Compound & Symmetry & System & Method & Remark & Result \\
\hline
Ti4AuIn3 & P4/mmm & - & SevenNet-l3i5 (machine-learned potential) & - & Voigt–Reuss–Hill shear modulus 28.52 GPa; polycrystalline Young's modulus (Hill) 78.50 GPa; elastic tensor component C11 130.8 GPa; elastic tensor component C12 76.05 GPa; elastic tensor component C13 100.5 GPa; elastic tensor component C33 158.5 GPa \\
Al2S2Te & I41md & - & PBEsol & - & computed Eg^dir 2.631 eV \\
TlSiO3 & P-31m & - & MS-PBEl & - & cell volume per atom 15.0 Å^3/atom \\
LiAgIn2Se3S & P1 & - & PBEsol & - & B0 43 GPa \\
CdZnO2 & P63/mmc & - & r2SCAN & - & heat of formation -1.18 eV atom⁻¹ \\
CsTaO3 & Pm-3m & - & PBEsol & - & minimum optical phonon frequency ω_min at the Γ point (imaginary modes negative) -215.7 cm⁻¹ \\
Hf3Se4Te2 & C2/m & (100) biaxial strain, ε = -1.5% & r2SCAN+D3(BJ) & - & distance from selenium to the furthest atom in its first coordination sphere 2.672 Å; εzz (z normal to the (100) plane) 1.228 % \\
Zn2PBr & I-42d & - & PET-OMat-S (machine-learned potential) & - & heat of formation -0.53 eV atom⁻¹ \\
CaSc3N & Pm-3m & - & LDA & - & cell volume per atom 18.9 Å^3/atom \\
CaAgTeI & R-3m & - & rVV10 & - & minimum optical phonon frequency ω_min at the Γ point (imaginary modes negative) 23.29 cm⁻¹ \\
B2PAs & P-4m2 & under an applied pressure of 12 GPa & SOGGA11 & doubtful & relative permittivity εr (electronic contribution, averaged over directions) 9.932; directionally averaged long-wavelength refractive index 3.152 \\
In4Al2NSbAs4 & Pm & +1% uniaxial strain along [100] & PBEsol & - & ΔE vs. the undeformed cell 0.607 meV/atom; uniaxial tensile stress (negative in compression) 0.786 GPa \\